Calculated properties

crystal & space group & case & theory & calculated energy gap [eV] \\
\hline
trigonal HfZr$_3$Se$_6$Te$_2$ & P3m1, No. 156 & -1.5% biaxial strain parallel to (0001) & HSEsol & 0.00 \\